DFT results

## ordered Ta₀.₇₅Nb₀.₂₅S₂, nanosheet
r2SCAN meta-GGA results
remark: doubtful: the cell and its end members may not have kept one structure
enthalpy of mixing from the two-dimensional end members TaS₂ and NbS₂ of the same structure type: -5.231 meV per atom

## ordered Ta₀.₂₅Nb₀.₇₅S₂, nanosheet
DFT (PBEsol) results
remark: doubtful: the cell and its end members may not have kept one structure
enthalpy of mixing from the two-dimensional end members TaS₂ and NbS₂ of the same structure type: -2.329 meV per atom